Q: What does r²SCAN + T-matrix and Boltzmann transport give for the La$_{\mathrm{C}}$ defect in 4H-SiC (4H polytype, hexagonal (h) C site, charge -1, La relaxed off the site, no free-carrier scattering, 1e20 defects/cm³, averaged over directions) (remark: this method missed its lab check on dopants that give free carriers; the defect's scattering is probably a little low)?
A: The lattice thermal conductivity at 300 K with defect scattering from force-constant changes only is 192 W/mK.